Calculated properties

With r2SCAN, we obtain for an In atom (with a share of the trapped electrons; neighbours O at 2.07, 2.26 and 2.28 Å; nearest metal In at 2.93 Å; 2.61 Å from the defect) at interstitial H (charge -1; as a hydroxyl; nearest metals In at 2.6 Å, In at 2.6 Å, In at 2.7 Å, Zn at 2.9 Å and In at 2.9 Å) in amorphous indium zinc oxide with an atomic In:Zn ratio of 5:1 (remark: not checked against measurements; a learned potential made the glass; it may ionize in a larger cell; metals trap two of the electrons, and in HSE06 such forms are almost never as stable as charge +1; includes a lasting rearrangement of the glass; without the cell's charged background, about 0.2 eV higher per unit of positive charge; with the core hole its sign may differ) an initial-state In 1s binding energy relative to the average for indium in the defect-free film of 0.54 eV and a change in the atom's initial-state In 1s binding energy on introducing the defect of 0.52 eV.
Calculations on an In atom (bonded to 5 O; 3.47 Å from the defect) at interstitial H (charge +1; as a hydroxyl; nearest metals Ga at 2.2 Å, Ga at 2.4 Å, Zn at 2.5 Å, In at 3.0 Å and In at 3.0 Å) in amorphous In-Ga-Zn oxide (In:Ga:Zn = 3:2:1) with r2SCAN (remark: not checked against measurements; a learned potential made the glass; without the cell's charged background, about 0.2 eV higher per unit of positive charge; with the core hole its sign may differ) yield an initial-state In 1s binding energy relative to the average for indium in the defect-free film of 0.32 eV and a change in the atom's initial-state In 1s binding energy on introducing the defect of 0.05 eV.
With r2SCAN, we obtain for an In atom (bonded to 5 O; 3.28 Å from the defect) at an O vacancy (charge +2; the missing O was bonded to 5 Zn; nearest metals Zn at 2.0 Å, Zn at 2.1 Å, Zn at 2.1 Å, Zn at 2.5 Å and Zn at 2.5 Å) in amorphous indium zinc oxide with an atomic In:Zn ratio of 1:2 (remark: not checked against measurements; a learned potential made the glass; includes a lasting rearrangement of the glass; without the cell's charged background, about 0.2 eV higher per unit of positive charge; with the core hole its sign may differ) an initial-state In 1s binding energy relative to the average for indium in the defect-free film of -0.19 eV and a change in the atom's initial-state In 1s binding energy on introducing the defect of -0.21 eV.
Calculations on an In atom (neighbours O at 2.06, 2.19, 2.24 and 2.32 Å; H at 1.73 Å; nearest metal Zn at 2.94 Å; 1.73 Å from the defect) at an O vacancy with one H 4.3 Å away (charge +1; as H on metal; the missing O was bonded to 3 Ga and 1 Zn; the metals nearest to the vacant site are Ga at 2.1 Å, Zn at 2.2 Å, Ga at 2.4 Å, Ga at 2.5 Å and Ga at 3.1 Å) in amorphous InGaZnO4 of low density (5.53 g/cm³) with r2SCAN (remark: not checked against measurements; a learned potential made the glass; the structure isn't a minimum in HSE06; without the cell's charged background, about 0.2 eV higher per unit of positive charge; with the core hole its sign may differ) yield an initial-state In 1s binding energy relative to the average for indium in the defect-free film of 0.39 eV and a change in the atom's initial-state In 1s binding energy on introducing the defect of 0.48 eV.
With r2SCAN, we obtain for an In atom (bonded to 5 O; to 6 O without the defect; 2.37 Å from the defect) at an O vacancy holding one H (charge +1; as H on metal; the missing O was bonded to 2 In and 2 Zn; nearest metals Zn at 2.0 Å, In at 2.1 Å, In at 2.4 Å, Zn at 2.5 Å and Zn at 3.5 Å) in amorphous oxide with a metal composition of In:Ga:Zn = 2:1:3 (remark: not checked against measurements; a learned potential made the glass; without the cell's charged background, about 0.2 eV higher per unit of positive charge; with the core hole its sign may differ) an initial-state In 1s binding energy relative to the average for indium in the defect-free film of 0.44 eV and a change in the atom's initial-state In 1s binding energy on introducing the defect of 0.47 eV.
Calculations on an In atom (bonded to 5 O; to 6 O without the defect; 3.89 Å from the defect) at an O vacancy holding two H (charge +2; as one H on metal and a hydroxyl; the missing O was bonded to 2 In and 2 Ga; nearest metals Ga at 1.8 Å, Ga at 1.9 Å, In at 2.7 Å, In at 3.2 Å and Ga at 3.5 Å) in amorphous In-Ga oxide (In:Ga = 2:1) with r2SCAN (remark: not checked against measurements; a learned potential made the glass; includes a lasting rearrangement of the glass; without the cell's charged background, about 0.2 eV higher per unit of positive charge; with the core hole its sign may differ) yield an initial-state In 1s binding energy relative to the average for indium in the defect-free film of 0.27 eV and a change in the atom's initial-state In 1s binding energy on introducing the defect of 0.07 eV.
With r2SCAN, we obtain for an In atom (bonded to 5 O; to 6 O without the defect; 2.45 Å from the defect) at an O vacancy (charge 0; the missing O was bonded to 3 In and 1 Zn; nearest metals In at 2.0 Å, Zn at 2.4 Å, In at 2.5 Å, In at 2.5 Å and In at 3.0 Å) in amorphous oxide with a metal composition of In:Ga:Zn = 1:3:6 (remark: not checked against measurements; a learned potential made the glass; it may ionize in a larger cell; with the core hole its sign may differ) an initial-state In 1s binding energy relative to the average for indium in the defect-free film of 0.11 eV and a change in the atom's initial-state In 1s binding energy on introducing the defect of 0.38 eV.
With r2SCAN, we obtain for an In atom (bonded to 4 O; to 5 O without the defect; 2.74 Å from the defect) at interstitial H (charge -1; as a hydroxyl; nearest metals Zn at 2.2 Å, Zn at 2.4 Å, In at 2.5 Å, Zn at 2.7 Å and In at 2.7 Å) in amorphous oxide with a metal composition of In:Ga:Zn = 5:1:6 (remark: not checked against measurements; a learned potential made the glass; it may ionize in a larger cell; metals trap two of the electrons, and in HSE06 such forms are almost never as stable as charge +1; without the cell's charged background, about 0.2 eV higher per unit of positive charge; with the core hole its sign may differ) an initial-state In 1s binding energy relative to the average for indium in the defect-free film of 0.43 eV and a change in the atom's initial-state In 1s binding energy on introducing the defect of 0.26 eV.
Calculations on an In atom (neighbours O at 2.07, 2.11, 2.17 and 2.22 Å; H at 1.88 Å; nearest metal Zn at 3.01 Å; 1.88 Å from the defect) at interstitial H (charge -1; as H on metal; nearest metals In at 1.9 Å, Zn at 2.0 Å, In at 2.2 Å, In at 3.0 Å and In at 3.4 Å) in amorphous indium zinc oxide with an atomic In:Zn ratio of 1:1 with r2SCAN (remark: not checked against measurements; a learned potential made the glass; usually not the lowest form at this charge; includes a lasting rearrangement of the glass; without the cell's charged background, about 0.2 eV higher per unit of positive charge; with the core hole its sign may differ) yield an initial-state In 1s binding energy relative to the average for indium in the defect-free film of 0.10 eV and a change in the atom's initial-state In 1s binding energy on introducing the defect of 0.27 eV.
With r2SCAN, we obtain for an In atom (bonded to 6 O; 3.74 Å from the defect) at two interstitial H from a split H2 (charge 0; as one H on metal and a hydroxyl; the metals nearest to either H are Zn at 1.6 Å, Zn at 2.4 Å, In at 2.5 Å, Zn at 2.6 Å and In at 2.7 Å) in amorphous indium zinc oxide with an atomic In:Zn ratio of 2:1 (remark: not checked against measurements; a learned potential made the glass; with the core hole its sign may differ) an initial-state In 1s binding energy relative to the average for indium in the defect-free film of -0.32 eV and a change in the atom's initial-state In 1s binding energy on introducing the defect of -0.08 eV.
With r2SCAN, we obtain for an In atom (bonded to 4 O; 3.70 Å from the defect) at an O vacancy holding two H (charge 0; as two H on metals; the missing O was bonded to 2 In and 2 Zn; nearest metals Zn at 1.9 Å, In at 2.2 Å, In at 2.5 Å, Zn at 2.7 Å and Zn at 3.6 Å) in amorphous indium zinc oxide with an atomic In:Zn ratio of 1:5 (remark: not checked against measurements; a learned potential made the glass; with the core hole its sign may differ) an initial-state In 1s binding energy relative to the average for indium in the defect-free film of 0.56 eV and a change in the atom's initial-state In 1s binding energy on introducing the defect of 0.05 eV.
With r2SCAN, we obtain for an In atom (bonded to 5 O; 3.68 Å from the defect) at an O vacancy holding one H (charge -1; as H on metal; the missing O was bonded to 3 Ga; nearest metals Ga at 1.8 Å, Ga at 1.8 Å, Ga at 2.0 Å, Ga at 3.3 Å and Ga at 3.6 Å) in amorphous indium gallium oxide with an atomic In:Ga ratio of 1:5 (remark: not checked against measurements; a learned potential made the glass; metals trap two of the electrons, and in HSE06 such forms are almost never as stable as charge +1; without the cell's charged background, about 0.2 eV higher per unit of positive charge; with the core hole its sign may differ) an initial-state In 1s binding energy relative to the average for indium in the defect-free film of 0.07 eV and a change in the atom's initial-state In 1s binding energy on introducing the defect of -0.16 eV.